| Compound | Space group | Functional | Remark | Result |
|---|---|---|---|---|
| KNbO₃/BaTiO₃ interface on a (001) BaHf₀.₅Ti₀.₅O₃ substrate | - | a dielectric-dependent hybrid + SOC | this method failed a lab check: barrier for electrons | conduction band step from the first layer to the second layer 0.316 eV |
| chalcopyrite AgAlTe₂(101)/tetragonal TlInTe₂(100) interface | - | r²SCAN+rVV10 with HSE06 band edges | - | valence band step from the substrate to the film 0.158 eV; conduction band step from the substrate to the film 1.21 eV |
| bcc Mo(100) grown on tetragonal MnF₂(100) | - | r²SCAN+rVV10 | - | shortest nearest-neighbor distance across the interface 2.06 Å; interfacial dipole shift -1.55 eV |
| cubic InP(110) grown on tetragonal BaWO₄(001), coincidence cell 2 | - | r²SCAN+rVV10 | - | W_sep 0.517 J/m2; shortest nearest-neighbor distance across the interface 2.34 Å; interfacial dipole shift 0.733 eV |
| cubic YB₁₂(100) on a HfO₂(010) [Pbca] substrate | - | r²SCAN+rVV10 with HSE06 band edges | this method failed a lab check: a barrier's change between two metals on one substrate | n-type SBH 1.87 eV; p-type SBH 4.14 eV |
| monoclinic MoO₂(10-1) on a zinc-blende ZnTe(110) substrate | - | r²SCAN+rVV10 with HSE06 band edges | this method failed a lab check: a barrier's change between two metals on one substrate | n-type SBH 1.63 eV; p-type SBH 0.401 eV |
| Ag2InGaSe4 | I-4 | r2SCAN | - | misfit strain for the best symmetry-preserving match to Ge(001) 6.7 %; minimum matching area on Ge(001) within 2% lattice mismatch 145 Å²; misfit strain for the best simple symmetry-preserving match to Ge(001) 6.68 %; in-plane strain for the best simple epitaxial match to the germanium (001) substrate 6.7 % |
| P63mc AlN(10-10) on R-3m RbLuS2(10-11) | - | r²SCAN+rVV10 | - | W_sep 0.803 J/m2; shortest nearest-neighbor distance across the interface 2.19 Å; interfacial dipole shift 1.81 eV |
| hexagonal Be(0001) grown on rhombohedral LiPb(11-20) | - | r²SCAN+rVV10 | - | W_sep 1.44 J/m2; shortest nearest-neighbor distance across the interface 2.38 Å; Φ(film) − Φ(substrate) 1.60 eV |
| monoclinic SrBi₂O₄(100) grown on hexagonal BeO(10-10), coincidence cell 2 | - | r²SCAN+rVV10 | - | W_sep 0.534 J/m2; shortest nearest-neighbor distance across the interface 1.72 Å; interfacial dipole shift -1.45 eV |
| P212121 KAs(001) on R-3m KErS2(0001) | - | r²SCAN+rVV10 | - | W_sep 0.596 J/m2; shortest nearest-neighbor distance across the interface 2.95 Å; interfacial dipole shift 1.59 eV |
| hexagonal HfB₂(10-11) on a cubic CaO(100) substrate | - | r²SCAN+rVV10 with HSE06 band edges | this method failed a lab check: a barrier's change between two metals on one substrate | n-type SBH 2.01 eV; p-type SBH 3.31 eV |
| rhombohedral CaSnF₆(01-12)/monoclinic InGa₃N₄(010) [wurtzite (11-20)] interface | - | r²SCAN+rVV10 with HSE06 band edges | - | valence band step from the substrate to the film -4.29 eV; conduction band step from the substrate to the film 1.49 eV |
| cubic Ca(111) grown on rhombohedral KErS₂(0001) | - | r²SCAN+rVV10 | this method failed a lab check: work of separation | W_sep 0.140 J/m2 |
| ZrCoZn | Cmcm | r2SCAN | the magnetic order is undecided | total magnetic moment per atom 0.00 μ_B/atom |
| tetragonal Ta₄N₅(100) grown on fcc Au(110), coincidence cell 2 | - | r²SCAN+rVV10 | - | W_sep 2.17 J/m2; shortest nearest-neighbor distance across the interface 2.64 Å; Φ(film) − Φ(substrate) -1.63 eV |
| bcc Nb(110) on a tetragonal TlSe(110) substrate | - | r²SCAN+rVV10 with HSE06 band edges | this method failed a lab check: a barrier's change between two metals on one substrate | n-type SBH 0.0347 eV; p-type SBH 0.488 eV |
| rhombohedral InSe(0001)/rhombohedral CaGa₂As₂(20-25) interface | - | r²SCAN+rVV10 with HSE06 band edges | - | valence band step from the substrate to the film -1.60 eV; conduction band step from the substrate to the film -0.880 eV |
| hexagonal Re(0001) grown on rhombohedral GeSb₂Te₄(0001) | - | r²SCAN+rVV10 | this method failed a lab check: work of separation | W_sep 1.63 J/m2 |
| Mg₀.₇Zr₀.₃O₁.₃ deposited on 4H-SiC | - | dielectric-dependent PBE0 | a learned potential made the glass | calculated insulator band gap 5.96 eV |
| I4/mmm Sr4As2O(001) on Fm-3m CaO(100) | - | r²SCAN+rVV10 | - | W_sep 0.652 J/m2; shortest nearest-neighbor distance across the interface 2.56 Å; interfacial dipole shift 1.08 eV |
| GaAlN2 | P3m1 | an estimate of the branch point (r²SCAN+rVV10) | - | charge neutrality level above the VBM 2.25 eV |
| trigonal Te(10-10) grown on tetragonal PrOI(001) | - | r²SCAN+rVV10 | - | W_sep 0.194 J/m2; shortest nearest-neighbor distance across the interface 3.75 Å; interfacial dipole shift 0.139 eV |
| Im-3m Ta(110) on Fm-3m SrF2(111), fit 3 | - | r²SCAN+rVV10 | - | shortest nearest-neighbor distance across the interface 2.10 Å; interfacial dipole shift 1.75 eV |
| orthorhombic TiSi(110) grown on fcc Ni(100) | - | r²SCAN+rVV10 | - | W_sep 4.35 J/m2; shortest nearest-neighbor distance across the interface 2.22 Å; Φ(film) − Φ(substrate) -0.980 eV |
| Mg/AlGaAs₂(110) Schottky contact | - | r2SCAN | - | areal energy density of the interface -0.153 J/m2 |
| Mg3MoO6 | R3 | DD-r²SCANH with spin-orbit coupling | - | difference between the lowest direct and fundamental band gaps (E_dir − Eg) in DD-r2SCANH 0.15 eV |
| cubic PbS(100)/matlockite-type PbBrF(001) interface | - | r²SCAN+rVV10 with HSE06 band edges | - | valence band step from the substrate to the film 3.40 eV; conduction band step from the substrate to the film 0.582 eV |
| cubic NiAl(110) grown on tetragonal FePt(001) | - | r²SCAN+rVV10 | - | W_sep 3.89 J/m2; shortest nearest-neighbor distance across the interface 2.50 Å; Φ(film) − Φ(substrate) -0.340 eV |
| cubic NaCl(100)/GaSe(0001) [P6₃/mmc] interface | - | r²SCAN+rVV10 with HSE06 band edges | - | valence band step from the substrate to the film -2.21 eV; conduction band step from the substrate to the film 2.68 eV |
| orthorhombic Li₂PdO₂(001) grown on cubic La₂O₃(110) | - | r²SCAN+rVV10 | - | W_sep 1.14 J/m2; shortest nearest-neighbor distance across the interface 1.80 Å; interfacial dipole shift 0.887 eV |
| Nb₃Sb | Pm-3n | r2SCAN | - | ΔEf -0.36 eV atom⁻¹ |